DFT results

We ran r²SCAN+rVV10 on Ce-doped polar orthorhombic HfO$_2$ (Pca2₁) with Ce on 6.25% of cation sites ((111) film, +3% biaxial strain, one Hf$_{30}$Ce$_2$O$_{64}$ SQS) and found that its average effective coordination number of Ce is 6.6, its mean bond distance of Ce to its bonded neighbours is 2.274 Å, its average effective coordination number of Hf is 6.5, its mean bond distance of Hf to its bonded neighbours is 2.143 Å, its average effective coordination number of O is 3.3 and its mean bond distance of O to its bonded neighbours is 2.150 Å.

When tetragonal (P42/nmc) Hf0.5Zr0.5O2 with Ce on 6.25% of the cation sites (clamped to the polar phase's (111) plane at +2% biaxial strain, in its own lowest orientation, one quasi-random Hf15Zr15Ce2O64 cell) is calculated with r²SCAN+rVV10 (remark: the tetragonal cell is distorted, and is tetragonal only on average), the average effective coordination number of Ce is 7.2, the mean bond distance of Ce to its bonded neighbours is 2.291 Å, the average effective coordination number of Hf is 6.4, the mean bond distance of Hf to its bonded neighbours is 2.129 Å, the average effective coordination number of Zr is 6.3 and the mean bond distance of Zr to its bonded neighbours is 2.140 Å.

When Ce-doped polar orthorhombic ZrO$_2$ (Pca2₁) with Ce on 6.25% of cation sites ((001) film, +2% biaxial strain, one Zr$_{30}$Ce$_2$O$_{64}$ SQS) is calculated with r²SCAN+rVV10, the average effective coordination number of Ce is 6.7, the mean bond distance of Ce to its bonded neighbours is 2.283 Å, the average effective coordination number of Zr is 6.6, the mean bond distance of Zr to its bonded neighbours is 2.158 Å, the average effective coordination number of O is 3.3 and the mean bond distance of O to its bonded neighbours is 2.164 Å.

When monoclinic P21/c ZrO$_2$ with Ce replacing 12.5% of the cations, the Ce filling neighbouring cation planes one after another, normal to the polar phase's c axis (Zr$_{28}$Ce$_4$O$_{64}$ supercell, zero stress) is calculated with r²SCAN+rVV10, the average effective coordination number of Ce is 6.8, the mean bond distance of Ce to its bonded neighbours is 2.260 Å, the average effective coordination number of Zr is 6.7, the mean bond distance of Zr to its bonded neighbours is 2.148 Å, the average effective coordination number of O is 3.4 and the mean bond distance of O to its bonded neighbours is 2.159 Å.